Q: What does DFT-PBEsol give for tetragonal LaNb$_{2}$Os$_{2}$ [I4/mmm, no. 139]?
A: The ΔE$_{f}$ is -0.14 eV atom⁻¹.

Q: What does DFT-r2SCAN give for tetragonal Cs$_{3}$AgF$_{6}$ [I4/mmm, no. 139]?
A: The G-modulus is 10 GPa and the elastic modulus is 28 GPa.

Task: estimate the DFT-r2SCAN result for fluorite-type ScH$_{2}$(111).
Answer: work function Φ 3.35 eV

Q: What does G0W0 from HSE06 with spin-orbit coupling give for trigonal Mg$_{2}$In$_{2}$Te$_{5}$ [P$\bar{3}$m1, no. 164]?
A: The E$_{inv}$ (G0W0, negative for inverted bands) is 1.25 eV and the G0W0 class margin is 1.25 eV.

Task: estimate the DFT-r2SCAN result for hexagonal Rb$_{2}$KMg$_{3}$H$_{9}$ [P6$_{3}$/mmc, no. 194].
Answer: net spin moment 0.00 μ_B/atom

Q: What does PBEsol+DMFT at 600 K with a fixed double counting, paramagnetic give for B2 FeCo?
A: The paramagnetic DMFT band gap is 0.0 eV, the largest single-axis instantaneous local moment from dynamical mean-field theory is 2.67 μB and the long-time μ$_{loc}$ (DMFT) is 2.40 μB.
In experiments on FeCo (phase not stated), the band gap is 0 eV (metallic, no gap).

Q: What does DFT-r2SCAN give for the (10-13) surface of Ti2Mn3Ge [P63/mmc]?
A: The E$_{surf}$ is 1.90 J m⁻².

Q: What does diffusion Monte Carlo on cohesion (with LDA's fixed nodes) give for rhombohedral K$_{2}$Zr(BO$_{3}$)$_{2}$ [R$\bar{3}$m, no. 166]?
A: The cohesive energy E$_{coh}$ from diffusion quantum Monte Carlo is 6.21 eV atom⁻¹.

Task: estimate the DFT-r2SCAN result for the (114) surface of Sc3Ni3Al [Cmcm] (no spin).
Answer: E$_{surf}$ 1.60 J m⁻²

Q: What does OFR2 give for cubic TcNi$_{7}$ [Fm$\bar{3}$m, no. 225]?
A: The ΔE$_{f}$ is 0.08 eV atom⁻¹.

Q: What does r2SCAN+rVV10 give for orthorhombic Fe$_{3}$GaSi$_{2}$ [P2$_{1}$2$_{1}$2$_{1}$, no. 19]?
A: The ΔE$_{f}$ is -0.18 eV atom⁻¹.

Task: estimate the r2SCAN+U+rVV10 result for 2H-CuAlO2 [P63/mmc].
Answer: density 5.16 g cm⁻³ and decomposition energy ΔE$_{d}$ (compound minus competing phases) -44 meV per atom
As measured, CuAlO2 (rhombohedral, R-3m) has a density of 5.104 g/cm³ (X-ray).

Q: What does DFT-r2SCAN give for CuCdF4 [I4/mcm]?
A: The net spin moment is 0.00 μ_B/atom.

Task: estimate the DFT-r2SCAN result for monoclinic K$_{4}$BaNb$_{5}$O$_{15}$(40$\bar{1}$) [C2/m, no. 12].
Answer: E$_{surf}$ 1.00 J m⁻²

Q: What does DFT-r2SCAN give for rhombohedral Fe$_{5}$Co$_{4}$Ge [R$\bar{3}$m, no. 166]?
A: The G-modulus is 113 GPa and the elastic modulus is 287 GPa.

Task: estimate the DFT-r2SCAN result for SrY2F8 [C2/m].
Answer: ΔE$_{f}$ -4.41 eV atom⁻¹

Task: estimate the DFT-HSE06 result for orthorhombic Sr$_{3}$As$_{4}$ [Fdd2, no. 43].
Answer: calculated lowest direct bandgap 1.40 eV

Q: What does DFT-r2SCAN give for tetragonal BaYCuFeO$_{5}$ [P4mm, no. 99]?
A: The average volume per atom is 12.8 Å³ per atom.

Task: estimate the r2SCAN+rVV10 result for Li4B2O5 [Pca21].
Answer: G-modulus 14 GPa and elastic modulus 37 GPa

Q: What does an optimally tuned hybrid (PBE-based, with a spin-orbit correction) give for cubic InP [F$\bar{4}$3m, no. 216]?
A: The calculated lowest direct band gap minus fundamental band gap from the optimally tuned hybrid is 0.00 eV.

Q: What does r2SCAN+U give for Na3Cu(CO3)(PO4) [P21/m]?
A: The ΔE$_{f}$ is -2.04 eV atom⁻¹.

Q: What does r2SCAN+U give for delafossite YCuO2 [R-3m]?
A: The calculated energy band gap is 3.29 eV.
Experimentally, YCuO2 (phase not stated) has an optical gap of 3.5 eV.

Task: estimate the diffusion Monte Carlo on cohesion (with LDA's fixed nodes) result for triclinic Ba$_{3}$Al$_{3}$N$_{5}$ [P$\bar{1}$, no. 2].
Answer: cohesive energy E$_{coh}$ from diffusion quantum Monte Carlo 4.82 eV atom⁻¹

Q: What does DFT-r2SCAN give for hexagonal Fe$_{5}$B [P$\bar{6}$m2, no. 187]?
A: The ΔE$_{f}$ is 0.20 eV atom⁻¹.